Simulation summary

Ta2Sn2Se3S5, sheet by DFT (PBEsol) => ⟨dNN⟩ 2.500 Å, vertical distance between the top and bottom atoms 3.213 Å, unit cell dimension a 7.054 Å, b 13.15 Å, mean interatomic distance between sulfur and its 3 nearest neighbouring atoms 2.538 Å, mean interatomic distance between selenium and its 3 nearest neighbouring atoms 2.665 Å
(11-20)-oriented L11 NiCu surface (No. 166), 7.4 Å thick film by DFT (PBEsol) => ⟨dNN⟩ 2.395 Å, height difference between the highest and lowest nuclei in the film 6.144 Å, minimum interatomic distance 2.340 Å
In2NCl (Pmn21), sheet, 2 layers by PBE+D3(BJ) => ⟨dNN⟩ 2.200 Å, vertical distance between the top and bottom atoms 11.18 Å, mean spacing of neighbouring layers 5.198 Å
Hf2NbN3 (P-3m1), (10-10) surface, 11.0 Å film by DFT (PBE) => ⟨dNN⟩ 2.140 Å, height difference between the highest and lowest nuclei in the film 9.844 Å, minimum interatomic distance 1.981 Å
Pd2SnGe (Pmn21), (100) surface, 3.6 Å film by DFT-LDA => ⟨dNN⟩ 2.467 Å, height difference between the highest and lowest nuclei in the film 3.002 Å, minimum interatomic distance 2.409 Å
MgHgZnS3 (P3m1), (11-20) surface, 7.9 Å film by DFT (PBEsol) => ⟨dNN⟩ 2.357 Å, height difference between the highest and lowest nuclei in the film 6.792 Å, minimum interatomic distance 2.243 Å
(110)-oriented MgO surface, 10.4 Å thick film by r2SCAN meta-GGA => ⟨dNN⟩ 2.045 Å, height difference between the highest and lowest nuclei in the film 8.823 Å, minimum interatomic distance 2.000 Å
(010)-oriented MgZn3S3Se surface (No. 8), 7.8 Å thick film by DFT (PBEsol) => ⟨dNN⟩ 2.304 Å, height difference between the highest and lowest nuclei in the film 6.490 Å, minimum interatomic distance 2.235 Å
(11-20)-oriented AgAl surface (No. 166), 5.8 Å thick film by DFT (PBEsol) => ⟨dNN⟩ 2.635 Å, height difference between the highest and lowest nuclei in the film 4.218 Å, minimum interatomic distance 2.621 Å
RuCoSi2 (P21), (100) surface, 9.1 Å film by DFT (PBEsol) => ⟨dNN⟩ 2.298 Å, height difference between the highest and lowest nuclei in the film 7.934 Å, minimum interatomic distance 2.279 Å
chalcopyrite CuInS2 (I-42d), (110) surface, 5.9 Å film by DFT (PBE) => ⟨dNN⟩ 2.305 Å, height difference between the highest and lowest nuclei in the film 4.284 Å, minimum interatomic distance 2.225 Å
SnPtS2SeTe (No. 6), nanosheet, 2-layer by PBE+D3(BJ) => ⟨dNN⟩ 2.537 Å, vertical distance between the top and bottom atoms 8.996 Å, mean spacing of neighbouring layers 5.657 Å
(11-20)-oriented InBP2 surface (No. 160), 7.3 Å thick film by r2SCAN meta-GGA => ⟨dNN⟩ 2.087 Å, height difference between the highest and lowest nuclei in the film 6.545 Å, minimum interatomic distance 1.920 Å
(11-20)-oriented TaWN2 surface (No. 187), 7.3 Å thick film by DFT (PBE) => ⟨dNN⟩ 2.128 Å, height difference between the highest and lowest nuclei in the film 5.715 Å, minimum interatomic distance 2.040 Å
In2SSe2 (No. 8), nanosheet, 2-layer by PBE+D3(BJ) => ⟨dNN⟩ 2.589 Å, vertical distance between the top and bottom atoms 15.83 Å, mean spacing of neighbouring layers 9.355 Å
AlWCN (P3m1), (11-20) surface, 4.7 Å film by DFT (PBE) => ⟨dNN⟩ 1.905 Å, height difference between the highest and lowest nuclei in the film 3.369 Å, minimum interatomic distance 1.844 Å